{"compound": "gaseous La(NH2)(OEt)2", "system": "name: amidodiethoxolanthanum", "method": "ωB97X-D3(BJ)", "Hirshfeld charge on the La atom [e]": 1.01, "Hirshfeld charge on the amido ligand [e]": -0.32, "Hirshfeld charge on each ethoxo ligand [e]": -0.35}